DFT results

crystal, space group, system, functional, result
FeMn5Pd2, No. 139, at 1.5 GPa, PBEsol+DMFT, highest long-lived on-site d-electron moment in the paramagnetic (PM) phase 2.262 μ_B; highest instantaneous on-site magnetic moment of the d electrons 2.896 μ_B
Ag3Al3Ti2, No. 47, -, PBEsol+DMFT, highest long-lived on-site d-electron moment in the paramagnetic (PM) phase 0.351 μ_B; highest instantaneous on-site magnetic moment of the d electrons 1.731 μ_B; mass enhancement m*/m 1.246
Ag4ScTi, No. 123, -, PBEsol+DMFT, highest long-lived on-site d-electron moment in the paramagnetic (PM) phase 0.558 μ_B; highest instantaneous on-site magnetic moment of the d electrons 1.756 μ_B; mass enhancement m*/m 1.568
CoAl2, Fm-3m, -, PBEsol+DMFT, highest long-lived on-site d-electron moment in the paramagnetic (PM) phase 0.129 μ_B; highest instantaneous on-site magnetic moment of the d electrons 1.304 μ_B; mass enhancement m*/m 1.257